First-principles data

| Compound | Space group | Case | Method | Remark | Result |
|---|---|---|---|---|---|
| vacancy-ordered double perovskite Br6Cs2Hf | Fm-3m | - | HSE | - | calculated VBM–CBM gap 4.50 eV |
| WRuIr2 | I-4m2 | - | HSE | - | calculated VBM–CBM gap 0.00 eV |
| BaBr4Cs2I2Mg | I4/mmm | - | MACE-MPA-0+D3(BJ) (machine-learned potential) | without LO-TO splitting | top zone-centre optical mode 226 cm⁻¹ |
| gallium aluminum nitride GaAl7N8 | Cmmm | -1% equibiaxial strain in (001) | r²SCAN | - | average volume per atom 8.2 Å^3/atom |
| lithium silver bismuth bromide Li2AgBiBr6 | R3 | +3% equibiaxial strain in (0001) | r²SCAN | - | strain perpendicular to the (0001) plane -2.718 % |
| As2In5Sb3 | R-3m | - | MACE-MPA-0 (machine-learned potential) | - | wavenumber of the lowest-lying optical phonon at the Brillouin zone centre (negative if imaginary) 33.94 cm⁻¹ |
| half-Heusler AsCoZr | - | +2.4% equibiaxial strain in (001) | DFT-LDA | - | E_strain 18.45 meV atom⁻¹; mean in-plane stress (negative in compression) 7.700 GPa |
| Ba-Cd-Sn compound BaCdSn | P6_3/mmc | - | PET-OMAD-S (machine-learned potential) | - | Hill-averaged shear modulus G_H 21.87 GPa; E_VRH 53.15 GPa; C11 85.26 GPa; C12 18.47 GPa; C13 22.73 GPa; C33 26.56 GPa |